Calculated properties

We ran PBE+D3(BJ) on In2Ga3AlSb6 (P3m1) (remark: doubtful: it includes the strain energy of another functional's geometry) and found that its formation energy is -0.1 eV/atom.
When rhombohedral AlBNSb (R3m, no. 160) is calculated with DFT-PBEsol, the formation energy is -0.2 eV/atom.
We ran DFT (LDA) on SrPbRu2O6 (I-42m) (remark: doubtful: it includes the strain energy of another functional's geometry) and found that its formation energy is -1.7 eV/atom.
When orthorhombic Hf3TiO8 (Amm2, no. 38) is calculated with DFT (r2SCAN), the formation energy is -3.7 eV/atom.
We ran DFT-PBEsol on WSe3 (C2/m) and found that its formation energy is -0.1 eV/atom.
We ran DFT-PBEsol on tetragonal InNaO (P4/mmm, no. 123) and found that its formation energy is -1.0 eV/atom.
When orthorhombic RbHgSe (Cmcm, no. 63) is calculated with WC, the formation energy is -0.5 eV/atom.
Experimentally, TiAl3 (γ, I4/mmm) has a formation enthalpy of -142.3 kJ/mol. When D023 TiAl3 is calculated with MACE-MPA-0 (machine-learned potential), the formation energy is -0.4 eV/atom.